* intermetallic Ta6Nb2Au (No. 12): DFT-r2SCAN calculated band gap 0.00 eV
* CsTiS2 (Ama2): r2SCAN+rVV10 shifted to the HSE06 gap calculated onset above band gap 0.51 eV, onset of direct absorption at 10 per μm 3.16 eV, direct absorption at 589 nm 0.23 per μm, efficiency of an ideal solar cell 0.5 μm thick by direct absorption 11.9 %
* intermetallic Fe2Ni3Rh4 (No. 12): DFT-r2SCAN resistivity times mean free path along worst axis 14.5 ×10⁻¹⁶ Ω m², spin polarisation of current 32 %
* intermetallic Sc2Zn3Ga (No. 25): DFT-r2SCAN formation energy -0.49 eV/atom
* Fe2Ni5Rh4 (C2/m): DFT-r2SCAN nearest neighbours (Fe–Ni) 2.47 Å, nearest neighbours (Ni–Rh) 2.54 Å
* intermetallic Fe2Rh5Ir2 (No. 2): DFT-r2SCAN net magnetic moment 0.00 μB/atom
* intermetallic Pd6CuZn (No. 123): DFT-r2SCAN mean Bader basin volume (Pd) 15.4 Å³, mean Bader basin volume (Cu) 11.2 Å³, mean Bader basin volume (Zn) 11.0 Å³
* caesium thorate (No. 12): DFT-r2SCAN electrons per atom (filled shells, Cs 5p) 5.9, band centre from the valence band top (filled shells, Cs 5p) -7.77 eV, electrons per atom (filled shells, Th 6d) 1.5, band centre from the valence band top (filled shells, Th 6d) -1.82 eV, electrons per atom (filled shells, Th 5f) 0.7, band centre from the valence band top (filled shells, Th 5f) -0.83 eV
* Sr2CaRhO6 (P21/c): DFT-r2SCAN electron mass (along b) 0.67 m_e, electron mass (along a) 0.84 m_e, electron mass (normal to the ab plane) 19 m_e
* intermetallic Ta2NiRuSn2 (No. 122): DFT-r2SCAN nearest neighbours (Ni–Sn) 2.59 Å, nearest neighbours (Ta–Ru) 2.62 Å
* Ca2IrCdN (calcium iridium cadmium nitride) (No. 123): DFT-r2SCAN electrons per atom (filled shells, Ir 5d) 7.8, band centre from the Fermi level (filled shells, Ir 5d) -3.15 eV, electrons per atom (filled shells, Cd 4d) 10, band centre from the Fermi level (filled shells, Cd 4d) -9.33 eV, electrons per atom (filled shells, N 2p) 4.4, band centre from the Fermi level (filled shells, N 2p) -5.29 eV
* ScHf2NbC4 (P2/m): DFT-r2SCAN formation energy -0.90 eV/atom